DFT results

Al3GaTeSeS2 (space group P1, #1)
functional: DFT (LDA)
cell volume per atom: 24.9 Å3/atom

zirconium(III) chloride (space group P63/mcm, #193), tantalum at the zirconium position, on 1 of 6 sublattice sites
functional: PBE+D3(BJ)
remark: doubtful
electronic density of states near the Fermi level (within about 0.4 eV): 0.399 states/eV per atom

CaCdBi4O12 (space group Pm)
functional: mBJ
reciprocal of the direction-averaged inverse hole effective mass: 2.301 mₑ

AgPbSn (space group Fmmm), (110) surface, 9.9 Å film
functional: DFT-PBEsol
E_vac − E_F: 4.12 eV

MgZn2S3 (space group P3m1, #156), neutral vacant magnesium site (site 1 of 2), 36 atoms per supercell
functional: DFT-PBE
remark: doubtful: the moment doesn't fit the electron count, so bands are partly filled on this k-mesh
theoretical largest energy gap near the Fermi level: 2.067 eV
theoretical HOMO-LUMO energy gap ΔE_HL: 0.000 eV

NbWS3Se (space group C2/m, #12), nanosheet, 2L
functional: PBE+D3(BJ)
mean nearest-neighbor separation: 2.445 Å
vertical height h between the lowest and highest atoms: 9.369 Å
average spacing between neighboring layers: 6.211 Å

Ag3Li2Cd (space group P-3m1, #164)
functional: DFT-PBEsol
formation enthalpy: -0.18 eV/atom

MgO (space group Fm-3m), (110) surface, 6.0 Å film
functional: PET-OMAD-S (machine-learned potential)
surface energy γ: 2.29 J/m²
lab value: MgO (Fm-3m): mean surface energy 1 J/m² (298 K)

Hg3Zn2SeTe4 (space group Cm, #8), neutral vacant zinc site (next to 3 Se and 1 Te), 30-atom simulation cell, with respect to the elemental phases
functional: PET-MAD-S 1.6 (machine-learned potential)
defect formation enthalpy ΔH_f: 1.86 eV

KScSTe (space group R3m), neutral Sc interstitial, 28-atom cell
functional: DFT-PBE
remark: doubtful: the moment doesn't fit the electron count, so bands are partly filled on this k-mesh
total spin magnetic moment of the cell: 2.783 Bohr magnetons
largest on-site spin moment: 0.386 Bohr magnetons

hafnium zirconate (space group I-4m2, #119)
functional: DFT-PBEsol
cell volume per atom: 14.0 Å3/atom

MgAg (space group Pm-3m, #221), (110) face, film 4.6 angstroms in thickness
functional: EAM (force field)
surface energy γ: 0.53 J/m²